First-principles data

Calculations on the reaction Ni(dmap)2* → Ni(CH3N(CH3)CH2C(CH3)O)(dmap)* + H* on Ni/Si-terminated NiSi(111) precovered with 5.2 Cl per nm² (1.54 nm² cell, dmap: 1-dimethylamino-2-propoxide) with harmonic transition-state theory on r2SCAN+rVV10//rev-vdW-DF2 (remark: the same calculation in rev-vdW-DF2 missed its lab check on clean surfaces' barriers; the layer rearranges into a higher form than its reference, and a lower one may exist; the search may have missed a lower arrangement of the layer; may be too fast, as any rise to the separated fragments isn't counted) yield a log10 k$_{f}$(200 °C) in s⁻¹ of -2.1, a log10 k$_{f}$(300 °C) in s⁻¹ of 0.6, a log10 k$_{f}$(400 °C) in s⁻¹ of 2.6 and a log₁₀ of the reaction probability per gas-surface collision at 300 °C, without blocking by the layer of 0.0. Calculations on an O atom (bonded to 3 Ga; 3.11 Å from the defect) at an O vacancy holding one H (charge -1; as H on metal; the missing O was bonded to 3 In and 1 Ga; nearest metals In at 2.1 Å, In at 2.2 Å, Ga at 2.5 Å, In at 2.7 Å and In at 3.6 Å) in non-crystalline In-Ga oxide of metal composition In:Ga = 3:1 with r²SCAN (remark: not checked against measurements; a learned potential made the glass; it may ionize in a larger cell; metals trap two of the electrons, and in HSE06 such forms are almost never as stable as charge +1; without the cell's charged background, about 0.2 eV higher per unit of positive charge; with the core hole its sign may differ) yield an initial-state contribution to the O 1s binding energy shift from the average over O atoms in the defect-free film of -0.18 eV and a change in the atom's initial-state O 1s binding energy on introducing the defect of 0.07 eV. With rev-vdW-DF2 with HSE06 band edges, we obtain for sulfur at the oxygen position (SO) in rhombohedral BaTiO$_{3}$ (space group #160) (with the pure elements as reservoirs) (remark: not checked against measurements) a defect formation energy at mid-gap of 4.17 eV and a most stable charge state with the Fermi level at midgap of 0.00 e. With PBE0-D3(BJ)/SMD//B3LYP-D4, we obtain for HO$_{2}$⁻ cleavage of the Si–N bond in Si(NHSiH$_{3}$)(NH$_{2}$)$_{2}$–NHSiH$_{3}$ (Si3N4 cluster model) in aqueous solution, without O–O bond scission (3 further explicit waters, etchant at 1 mol/L, associative path) (remark: this method missed its lab check; the change with temperature is unreliable; ωB97M-V's Si-N barriers are far below those from measured etch rates) a decadic logarithm of the Eyring–Polanyi rate per bond in s⁻¹ at 80 °C with etchant at 1 mol dm⁻³ of 3.7.